Computed values

[MEAM (force field)] Pd5Cu4(101) surface (I4/mmm), 13.4 Å thick film: surface formation energy = 1.50 J/m²
[HSE06] Ta2Ru3Al(101) surface (P4/mmm), 11.8 Å thick film (remark: doubtful: it includes the strain energy of another functional's geometry): surface formation energy = 2.99 J/m²
[PBEsol] Cu2CdGeS3Te(010) surface (Cm), 11.9 Å thick film: surface formation energy = 0.51 J/m²
[PET-OMat-S (machine-learned potential)] Zr4CN3(11-20) surface (P-3m1), 6.4 Å thick film: surface formation energy = 2.10 J/m²
[r²SCAN+rVV10] BaAu2BiSb(100) surface (P4/nmm), 4.9 Å thick film (remark: doubtful: it includes the strain energy of another functional's geometry): surface formation energy = 0.65 J/m²
[SevenNet-l3i5 (machine-learned potential)] V2CS(11-20) surface (R-3m), 9.1 Å thick film: surface formation energy = 1.97 J/m²
[PBEsol+U] SrCoAsO6(11-20) surface (P312), 7.3 Å thick film (remark: doubtful: it includes the strain energy of another functional's geometry): surface formation energy = 0.93 J/m²
[HSE06] BaSrTe2(110) surface (P4/mmm), 13.6 Å thick film: surface formation energy = 0.26 J/m²
[HSE06] Y2ScGe2(101) surface (P4/mbm), 9.1 Å thick film (remark: doubtful: it includes the strain energy of another functional's geometry): surface formation energy = 1.60 J/m²
[MACE-MPA-0 (machine-learned potential)] HfV2P(100) surface (Cmcm), 5.0 Å thick film: surface formation energy = 2.38 J/m²
[r²SCAN+rVV10] Ni2HfGe2(100) surface (P4/nmm), 7.5 Å thick film: surface formation energy = 1.93 J/m²
[SevenNet-l3i5 (machine-learned potential)] CuCrS2(11-20) surface (R3m), 3.5 Å thick film: surface formation energy = 0.38 J/m²
[r²SCAN+rVV10] ZrTi2V2N5(110) surface (I4/mmm), 4.2 Å thick film: surface formation energy = 1.56 J/m²
[PBEsol] TiV2(110) surface (I4/mmm), 10.7 Å thick film: surface formation energy = 2.38 J/m²
[SG4] FrRb2Br3(10-10) surface (P-3m1), 17.1 Å thick film (remark: doubtful: it includes the strain energy of another functional's geometry): surface formation energy = 0.24 J/m²
[HSE06] Zr5RuFe4(101) surface (P4/mmm), 12.4 Å thick film (remark: doubtful: it includes the strain energy of another functional's geometry): surface formation energy = 1.79 J/m²
[MS1] BiNbO4(010) surface (C2/c), 5.6 Å thick film (remark: doubtful: it includes the strain energy of another functional's geometry): surface formation energy = 0.71 J/m²
[HSE06] NbSiC2(100) surface (Pmn21), 9.5 Å thick film (remark: doubtful: it includes the strain energy of another functional's geometry): surface formation energy = 1.88 J/m²
[HSE06] Cd3Zn2SeTe4(010) surface (Imm2), 6.6 Å thick film: surface formation energy = 0.29 J/m²
[HSE06] ScPt2Zn (P4/mmm), (110) surface, 4.7 Å film (remark: doubtful: it includes the strain energy of another functional's geometry): surface formation energy = 1.21 J/m²
[GAM] V8Pt(101) surface (I4/mmm), 11.4 Å thick film (remark: doubtful: it includes the strain energy of another functional's geometry): surface formation energy = 3.21 J/m²
[PBEsol] Zr4Ag(110) surface (I4/m), 5.0 Å thick film: surface formation energy = 2.16 J/m²
[PBEsol] BaHg2 (Imma), (110) surface, 10.8 Å film: surface formation energy = 0.61 J/m²
[r²SCAN] NaLuPo2 (R-3m), (11-20) surface, 4.4 Å film: surface formation energy = 0.37 J/m²
[PET-OMat-S (machine-learned potential)] IrCu(100) surface (C2/m), 10.7 Å thick film: surface formation energy = 1.71 J/m²
[r²SCAN] Co2GaGe2(0001) surface (P-3m1), 18.9 Å thick film: surface formation energy = 1.16 J/m²
[PBEsol+U] Ti6Al2O(0001) surface (P-3m1), 18.5 Å thick film (remark: doubtful: it includes the strain energy of another functional's geometry): surface formation energy = 2.17 J/m²
[PET-OMat-S (machine-learned potential)] TaRh3(0001) surface (P63/mmc), 13.3 Å thick film: surface formation energy = 2.17 J/m²
[r²SCAN+rVV10] YScRuAg(110) surface (P4mm), 11.7 Å thick film (remark: doubtful: it includes the strain energy of another functional's geometry): surface formation energy = 1.58 J/m²
[vdW-DF-cx] CsTaSBr4(100) surface (C2), 16.9 Å thick film (remark: doubtful: it includes the strain energy of another functional's geometry): surface formation energy = 0.14 J/m²
[MACE-MPA-0 (machine-learned potential)] MoNi2Si2(100) surface (P4/mbm), 13.4 Å thick film: surface formation energy = 2.25 J/m²
[HSE06] ScBi3Se6(010) surface (P21/m), 6.0 Å thick film (remark: doubtful: it includes the strain energy of another functional's geometry): surface formation energy = 0.45 J/m²